Computed values

amorphous gallium zinc oxide with an atomic Ga:Zn ratio of 1:1, O atom (bonded to 2 Ga and 1 Zn; 3.29 Å from the defect) at an O vacancy holding one H (charge +1; as H on metal; the missing O was bonded to 2 Ga and 1 Zn; nearest metals Ga at 1.8 Å, Zn at 2.1 Å, Ga at 2.8 Å, Zn at 2.9 Å and Ga at 3.2 Å) by DFT (r2SCAN) (remark: not checked against measurements; a learned potential made the glass; without the cell's charged background, about 0.2 eV higher per unit of positive charge; with the core hole its sign may differ) → initial-state O 1s binding-energy shift (relative to its element's mean in the defect-free film) 0.26 eV, initial-state O 1s binding-energy shift (relative to the same atom without the defect) 0.05 eV
amorphous InGaZnO₄ generated with a cooling rate of 3 K/ps, O atom (bonded to 3 In and 1 Zn; 3.06 Å from the defect) at interstitial H (charge +1; as a hydroxyl; nearest metals Ga at 2.5 Å, In at 2.7 Å, Ga at 2.9 Å, In at 3.1 Å and Zn at 3.1 Å) by DFT (r2SCAN) (remark: not checked against measurements; a learned potential made the glass; without the cell's charged background, about 0.2 eV higher per unit of positive charge; with the core hole its sign may differ) → initial-state O 1s binding-energy shift (relative to its element's mean in the defect-free film) -0.07 eV, initial-state O 1s binding-energy shift (relative to the same atom without the defect) 0.04 eV
amorphous In-Ga-Zn-O (In:Ga:Zn = 2:3:1), O atom (bonded to 1 In and 2 Ga; 3.39 Å from the defect) at an O vacancy (charge 0; the missing O was bonded to 2 In, 1 Ga and 1 Zn; nearest metals In at 1.9 Å, Ga at 2.2 Å, Zn at 2.4 Å, In at 2.8 Å and Ga at 3.5 Å) by DFT (r2SCAN) (remark: not checked against measurements; a learned potential made the glass; with the core hole its sign may differ) → initial-state O 1s binding-energy shift (relative to its element's mean in the defect-free film) 0.26 eV, initial-state O 1s binding-energy shift (relative to the same atom without the defect) -0.01 eV
amorphous In-Ga-Zn-O (In:Ga:Zn = 1:3:6), O atom (bonded to 1 In and 2 Zn; 3.76 Å from the defect) at an O vacancy holding one H (charge +1; as H on metal; the missing O was bonded to 4 Zn; nearest metals Zn at 2.0 Å, Zn at 2.0 Å, Zn at 2.9 Å, Zn at 2.9 Å and Zn at 3.3 Å) by DFT (r2SCAN) (remark: not checked against measurements; a learned potential made the glass; without the cell's charged background, about 0.2 eV higher per unit of positive charge; with the core hole its sign may differ) → initial-state O 1s binding-energy shift (relative to its element's mean in the defect-free film) -0.33 eV, initial-state O 1s binding-energy shift (relative to the same atom without the defect) 0.04 eV
amorphous indium gallium oxide with an atomic In:Ga ratio of 2:1, O atom (bonded to 1 In and 2 Ga; 2.32 Å from the defect) at interstitial H (charge -1; as a hydroxyl; nearest metals In at 2.4 Å, Ga at 2.4 Å, In at 2.6 Å, In at 2.6 Å and In at 3.1 Å) by DFT (r2SCAN) (remark: not checked against measurements; a learned potential made the glass; metals trap two of the electrons, and in HSE06 such forms are almost never as stable as charge +1; includes a lasting rearrangement of the glass; without the cell's charged background, about 0.2 eV higher per unit of positive charge; with the core hole its sign may differ) → initial-state O 1s binding-energy shift (relative to its element's mean in the defect-free film) 0.10 eV, initial-state O 1s binding-energy shift (relative to the same atom without the defect) -0.03 eV
amorphous indium gallium oxide with an atomic In:Ga ratio of 1:5, O vacancy (charge +2) by DFT (r2SCAN) (remark: not checked against measurements; a learned potential made the glass; without the cell's charged background, about 0.2 eV higher per unit of positive charge; with the core hole its sign may differ; some sites aren't minima in HSE06; most sites include a lasting rearrangement of the glass) → initial-state O 1s binding-energy shift (averaged over the O within 4 Å of the defect, relative to the same atoms without it, mean over 38 sites) 0.18 eV, initial-state O 1s binding-energy shift (averaged over the O within 4 Å of the defect, relative to the same atoms without it, lowest of 38 sites) -0.39 eV, initial-state O 1s binding-energy shift (averaged over the O within 4 Å of the defect, relative to the same atoms without it, highest of 38 sites) 0.49 eV
amorphous indium gallium oxide with an atomic In:Ga ratio of 1:2, O atom (bonded to 2 In and 2 Ga; 2.79 Å from the defect) at interstitial H (charge -1; as H on metal; nearest metals In at 1.8 Å, In at 1.9 Å, Ga at 2.6 Å, Ga at 3.0 Å and Ga at 3.1 Å) by DFT (r2SCAN) (remark: not checked against measurements; a learned potential made the glass; usually not the lowest form at this charge; includes a lasting rearrangement of the glass; without the cell's charged background, about 0.2 eV higher per unit of positive charge; with the core hole its sign may differ) → initial-state O 1s binding-energy shift (relative to its element's mean in the defect-free film) 0.23 eV, initial-state O 1s binding-energy shift (relative to the same atom without the defect) -0.33 eV
amorphous In-Ga-Zn-O (In:Ga:Zn = 1:4:1), O atom (bonded to 3 Ga; 3.11 Å from the defect) at interstitial H (charge +1; as a hydroxyl; nearest metals Ga at 2.2 Å, Zn at 2.4 Å, Ga at 2.7 Å, In at 2.8 Å and In at 2.9 Å) by DFT (r2SCAN) (remark: not checked against measurements; a learned potential made the glass; without the cell's charged background, about 0.2 eV higher per unit of positive charge; with the core hole its sign may differ) → initial-state O 1s binding-energy shift (relative to its element's mean in the defect-free film) 0.78 eV, initial-state O 1s binding-energy shift (relative to the same atom without the defect) 0.15 eV
amorphous gallium zinc oxide with an atomic Ga:Zn ratio of 1:2, O atom (bonded to 2 Ga and 1 Zn; to 2 Ga and 2 Zn without the defect; 1.80 Å from the defect) at an O vacancy holding two H (charge +2; as one H on metal and a hydroxyl; the missing O was bonded to 4 Zn; nearest metals Zn at 1.8 Å, Zn at 1.9 Å, Zn at 2.1 Å, Zn at 2.4 Å and Zn at 3.4 Å) by DFT (r2SCAN) (remark: not checked against measurements; a learned potential made the glass; without the cell's charged background, about 0.2 eV higher per unit of positive charge; with the core hole its sign may differ) → initial-state O 1s binding-energy shift (relative to its element's mean in the defect-free film) 0.07 eV, initial-state O 1s binding-energy shift (relative to the same atom without the defect) -0.02 eV
amorphous In-Ga-Zn-O (In:Ga:Zn = 5:1:6), O atom (bonded to 1 In, 1 Ga and 1 Zn; 3.00 Å from the defect) at an O vacancy (charge 0; the missing O was bonded to 3 In; nearest metals In at 1.5 Å, In at 2.2 Å, In at 2.6 Å, In at 3.5 Å and Zn at 3.5 Å) by DFT (r2SCAN) (remark: not checked against measurements; a learned potential made the glass; includes a lasting rearrangement of the glass; with the core hole its sign may differ) → initial-state O 1s binding-energy shift (relative to its element's mean in the defect-free film) 0.06 eV, initial-state O 1s binding-energy shift (relative to the same atom without the defect) 0.35 eV
amorphous indium zinc oxide with an atomic In:Zn ratio of 5:1, O atom (bonded to 3 In; 2.39 Å from the defect) at interstitial H (charge -1; as H on metal; nearest metals Zn at 1.7 Å, In at 1.9 Å, In at 2.3 Å, In at 3.1 Å and In at 3.4 Å) by DFT (r2SCAN) (remark: not checked against measurements; a learned potential made the glass; usually not the lowest form at this charge; without the cell's charged background, about 0.2 eV higher per unit of positive charge; with the core hole its sign may differ) → initial-state O 1s binding-energy shift (relative to its element's mean in the defect-free film) -0.01 eV, initial-state O 1s binding-energy shift (relative to the same atom without the defect) -0.22 eV